Computed values

When the magnesium-silicon pair (Mg_Al–Si_Al) in rhombohedral AlLaO₃ [R3̄c] (charge state 0, C1 symmetry) is calculated with r²SCAN, the average distance between the defect Si atom and 2 neighboring O atoms is 1.776 Å and the total spin magnetic moment is 0 μB.